First-principles data

HISS predicts that an interfacial N dangling bond backed by three Ga, with F added, in Si3N4 on the polar faces of Al0.25Ga0.75N (1.0 Å from the Si3N4/N-face Al0.25Ga0.75N(000-1) interface (interface 2), on the Al0.25Ga0.75N side) (remark: one site in one model; a lower structure may be missing; the passivant doesn't stay bonded at the defect; the defect moves or rebonds away from this site; a nearby site is lower; a lower state of another sort isn't counted; its depth differs with its charge; the same calculation in HSE06 missed its lab check) has a transition level above valence band of Al0.25Ga0.75N (0/-1) of 1.55 eV. HISS predicts that Al_Si near the interface of the SiO2-capped polar faces of Al0.25Ga0.75N (1.7 Å on the a-SiO2 side of interface 1, Al0.25Ga0.75N(0001) metal face, site bonded to 4 O atoms) (remark: one site in one model; the same calculation in HSE06 missed its lab check) has a transition level above valence band of Al0.25Ga0.75N (0/-1) of 1.27 eV.